Calculated properties

compound  space group  theory  resistivity ρ at 300 K [uOhm cm]
Hf2GeSiTe2  P-4m2  DFT-r2SCAN  16.9
cubic Be4CoNi3  Im-3m  DFT-r2SCAN  3.7
CoNiBe2  Fm-3m  DFT-r2SCAN  3.4
orthorhombic GaPd2  Pnma  DFT-r2SCAN  17.2